Calculated properties

In-doped wurtzite Al0.67Sc0.33N with In on 2.08% of cation sites, unstressed, disorder represented by a single Al31Sc16InN48 quasirandom cell | r2SCAN+rVV10 | effective coordination number of N: 3.8 | mean bond length of N: 1.951 Å
single Mo adatom on the Mo(211) surface | r2SCAN+rVV10 (remark: this method missed its lab check on barriers; the program warned about an electronic state; the slab's magnetism may be an artefact) | hopping diffusion barrier in the second easiest direction: 2.297 eV
the reaction Ru(C2H4)* → Ru* + C2H4* on Ru(10-15) | RPBE//rev-vdW-DF2 (remark: this method puts whole depositions too far uphill) | reaction energy (each species adsorbed separately): -0.06 eV
Rh(C2H4)Cp adsorbed on Si-terminated MnP-type RhSi(011) (axes b < a < c) | rev-vdW-DF2 | net Bader charge on the adsorbate: 0.06 e | work function change on adsorption (one adsorbate per 1.58 nm²): -0.94 eV | highest harmonic wavenumber of the adsorbate: 3154 cm-1
wurtzite AlN with an Y cation site fraction of 16.7% and every dopant column along c fully occupied, Al40Y8N48 supercell, zero stress | HSE06 (remark: the same calculation in r2SCAN+rVV10 missed its lab check) | electromechanical coupling kt²: 8.8 %
(110)-oriented silicon in which every top surface atom carries one H atom, etch step (*Si)(*SiH)2SiH + H2O(g) + H2O(g) → (*Si)(*SiH)2Si(OH) + H2(g) + H2O(g) (H2O replacing H, with a second H2O as the proton's relay), cell area 1.25 nm² | HSE06-D3(BJ)//r2SCAN+rVV10 (remark: not checked against measurements) | co-adsorption energy of both molecules before reaction (negative if bound): -0.49 eV | reaction energy (from the separated reactants to the separated products): -0.48 eV | reaction energy (from the separated reactants to the adsorbed products, before desorption): -0.79 eV | desorption energy of both gaseous products: 0.31 eV
amorphous HfO2 with 6.7 OH per nm², reaction HfCl4 → HfCl3* + Cl* at a full inhibitor layer of butylphosphonic acid (bound by BuPO3H2 + OH* → PC4H10O3* + H2O; 3.3 per nm²), 1.19 nm² cell | r2SCAN+rVV10 (remark: one patch of a glass that a learned potential made) | reacting Hf-O distance at the transition state: 2.18 Å | reacting Cl-Hf distance at the transition state (shorter of two): 2.87 Å | reacting Cl-Hf distance at the transition state (longer of two): 3.01 Å
regular near-interface C-C bond in SiO2/polar-face 4H-SiC (model 4), 1.1 Å into the 4H-SiC from interface 1, the Si face, (0001), of 4H-SiC against SiO2, total charge 0, reaction: C-C + NH3 → C-NH2 + H-C | r2SCAN+rVV10 + transition-state theory with a kT/h prefactor (remark: one path at one site in one model; not checked against measurements) | log10 of the zero-point-corrected forward rate per second (at 125 °C): -26.8 | log10 of the zero-point-corrected forward rate per second (at 400 °C): -10.3 | log10 of the zero-point-corrected reverse rate per second (at 125 °C): -10.2 | log10 of the zero-point-corrected reverse rate per second (at 400 °C): -0.5
h-BN-like Al0.75Sc0.25N with 8.33% La substitution on the cation sublattice, layers constrained to be planar, in-plane cell vectors of the wurtzite phase's (0001) plane scaled by 0% biaxial strain, one special quasi-random Al32Sc12La4N48 cell | HSE06 on r2SCAN+rVV10 geometries (remark: not checked against measurements) | energy relative to the wurtzite film: 336.9 meV per formula unit
isolated neutral Ag–Hf diatomic system, for the lowest-energy unrestricted determinant found | scalar-relativistic r2SCAN | expectation value of S² (0.9 Å apart): 3.78 | expectation value of S² (1 Å apart): 3.78 | expectation value of S² (1.1 Å apart): 3.78 | expectation value of S² (1.2 Å apart): 3.77 | expectation value of S² (1.3 Å apart): 3.76 | expectation value of S² (1.4 Å apart): 3.76
α-quartz SiO2(0001) with 9.7 geminal silanols per nm², etch step (*O)SiF3 + PF5(g) → *OPF4 + SiF4(g) (PF5 breaking the last Si-O back bond; once the site has reacted with 1 HF), 1.44 nm² cell | HSE06-D3(BJ)//r2SCAN+rVV10 | theoretical gap of the thin slab with its surface states (before the step): 7.45 eV | highest occupied level of the slab (before the step, relative to vacuum): -9.12 eV | lowest unoccupied level of the slab (before the step, relative to vacuum): -1.67 eV
monoclinic Hf0.5Zr0.5O2 of space group P21/c doped with Gd (12.5% of cation sites) and Ti (6.25% of cation sites), compensated by vacancies on 3.12% of O sites, unstressed, disorder represented by a single Hf13Zr13Gd4Ti2O62 quasirandom cell | LDA (remark: not checked against measurements) | mean optical permittivity: 5.11
bare bixbyite In2O3(111), ligand transfer O* + BF3 → O-BF2* + F*, which hands F to a top In atom (originally bonded to 5 O), 1.78 nm² cell | r2SCAN+rVV10 | Bader charge of the reacting In atom at the transition state: 1.95 e | Bader charge of the reacting O atom at the transition state: -1.51 e | Bader charge of the reacting B atom at the transition state: 2.48 e | Bader charge of the reacting F atom at the transition state: -0.78 e
diamond-cubic Ge in Fd-3m, cubic, Si in an interstitial position | DD-RSH-CAM (remark: a charge may not be stable; a lower state may be missing; this method missed its lab check) | highest stable charge: 2 e | lowest stable charge: 0.00 e
aqueous conversion of [MoO2(C2H4NO2)(C2H5NO2)(OH)] (distorted octahedral, singlet, ligand bound by 1 amine N and 2 carboxyl O, protonated at amine N) to [MoO2(C2H4NO2)2] (octahedral, singlet, ligand bound by 2 amine N and 2 carboxyl O), balanced by liquid water; ligand, in any protonation state: glycinate | ωB97M-V/SMD//B3LYP-D4 with no outer waters (remark: not checked against measurements) | standard Gibbs energy change at 25 °C: 12.3 kJ/mol
electron-induced heterolytic cleavage of gas-phase Si(SiCl3) into the Si cation and the SiCl3 anion | CCSD(T)//ωB97X-D3(BJ) (remark: not checked against measurements) | thermochemical threshold energy at 0 K: 7.89 eV